DFT results

N2H4 adsorbed on Rh(111) precovered with 7.9 NH per nm², 1.01 nm² cell by RPBE//rev-vdW-DF2 (remark: the same calculation in rev-vdW-DF2 missed its lab check on clean surfaces; the layer rearranges into a higher form than its reference, and a lower one may exist) -> adsorption energy (negative if bound) 0.47 eV, change in adsorption energy from the clean surface (positive if weaker) 1.07 eV
wurtzite GaN, B_{Ga}-v_{Ga} complex, charge -1, spin 1, about C1 symmetry, nucleus: Ga with 4 N at 1.93 to 1.99 Å, 1.99 Å from the atom with the most spin by r2SCAN on HSE06 geometries (remark: the isotropic part lacks core polarization; in a test radical the isotropic part was over 25% off the all-electron value) -> isotropic ⁶⁹Ga hyperfine coupling a -49.9 MHz, axial ⁶⁹Ga hyperfine coupling b (A∥ = a + 2b) -1.06 MHz
CH3 adsorbed on Si-terminated hexagonal MoSi2(10-11) by optB88-vdW//rev-vdW-DF2 (remark: the same calculation in rev-vdW-DF2 missed its lab check) -> adsorption energy (negative if bound) -2.43 eV, formation energy (against CH4(g) and H2(g)) -0.02 eV
gas-phase dissociative ionization e⁻ + Ru(PhEt)(dmbd) → Ru(PhEt)⁺ + dmbd + 2 e⁻, PhEt: ethylbenzene, dmbd: 2,3-dimethylbutadiene by r2SCAN-D4//ωB97X-D3(BJ) (remark: not checked against measurements) -> thermochemical threshold energy at 0 K 9.90 eV
thermal Mo ALD on Mo(110) using MoH2(EtCp)2 followed by NH3, doses: 10 Pa for 2 s then 100 Pa for 10 s, with 5 s purges by a mean-field microkinetic model on rev-vdW-DF2 (worse than guessing on published processes) (remark: this model missed its lab check; the precursor already loosens a ligand as it lands; the model has no sink for the precursor's carbon, so any that stays limits growth; no growth of Mo, with solid C favoured; that may be false, as this functional puts deposition too far uphill) -> net Mo growth per cycle (300 °C) 0.00 atoms/nm², net Mo growth per cycle (400 °C) 0.00 atoms/nm²
amorphous In-Ga-Zn-O (In:Ga:Zn = 4:2:3), Zn atom (bonded to 4 O; 2.61 Å from the defect) at interstitial H (charge -1; as a hydroxyl; nearest metals Ga at 2.4 Å, Zn at 2.6 Å, Zn at 2.8 Å, In at 2.9 Å and Ga at 3.0 Å) by r²SCAN (remark: such values missed their lab check; a learned potential made the glass; metals trap two of the electrons, and in HSE06 such forms are almost never as stable as charge +1) -> quadrupole coupling C_Q of ⁶⁷Zn 18.3 MHz, field-gradient asymmetry η 0.71
BCl3 on NH-terminated TiN(111), with 1 ML NH in the next-layer N sites, coverage 1.08 per nm², intact by vdW-DF2 (remark: an idealized termination) -> shortest bond from adsorbate B to surface N 1.55 Å
bare AlN(10-10), C atom (bonded to H, N and C; one of 2 alike) of intact adsorbed pyridine, coverage 1.08 per nm² by PBEsol ΔSCF on r2SCAN+rVV10 geometries (remark: its lab check passed, but had no case like this; less sure, as electrons probably drifted into a level that the hole pulls down) -> core-level C 1s binding energy (from the vacuum level of the adsorbate-free surface, calibrated to one measured line) 291.27 eV
layer of F adatoms on the (110) surface of NiAl with mixed Al-Ni termination, 0.94 nm² cell by r2SCAN+rVV10//rev-vdW-DF2 (remark: not checked against measurements; the surface itself rearranges; at best metastable in rev-vdW-DF2) -> mean formation energy per adsorbate (12.8 per nm², against F2(g)) -4.04 eV
amorphous In-Ga-Zn-O (In:Ga:Zn = 1:3:2), O atom (bonded to 2 In and 2 Ga; 3.59 Å from the defect) at an O vacancy holding two H (charge +2; as one H on metal and a hydroxyl; the missing O was bonded to 1 In, 1 Ga and 2 Zn; nearest metals Ga at 1.7 Å, Zn at 2.1 Å, Zn at 2.3 Å, In at 2.8 Å and Ga at 3.5 Å) by LAK on r2SCAN geometries (remark: such values missed their lab check; a learned potential made the glass) -> quadrupole coupling C_Q of ¹⁷O -1.63 MHz
gaseous GeF4(py)⁻, doublet, anion of: tetrafluoro(pyridine)germanium by ωB97X-D3(BJ) -> largest F-Ge-N angle 120 degrees
gaseous RuHF3, name: trifluorohydridoruthenium by CCSD(T)//ωB97X-D3(BJ) (remark: not checked against measurements) -> anion vertical detachment energy 4.09 eV